Calculated properties

V₃PtRh₄ in No. 38; MACE-MPA-0 (machine-learned potential); formation energy from the elements -0.40 eV atom⁻¹